Simulation summary

At the PBEsol level, Ca2Pt3PdZn4 (space group P-4m2) shows a DOS within ~0.4 eV of EF of 0.322 states/eV per atom.